With DFT (PBEsol), we obtain for Zn<sub>2</sub>Cd<sub>2</sub>Te<sub>3</sub>Se (space group R3m, No. 160) a mean electron effective mass of 0.06 m_e.
With DFT (r2SCAN), we obtain for β-Sn3N4 (space group P63/m) a mean electron effective mass of 0.11 m_e.
With DFT (PBEsol), we obtain for Cd4MgHg3S4Se4 (space group P3m1) (remark: doubtful: the gap is so narrow that the bands may be inverted) a mean electron effective mass of 0.04 m_e.
With DFT (PBEsol), we obtain for Al<sub>2</sub>AsSb (space group R3m, No. 160) a mean electron effective mass of 0.08 m_e.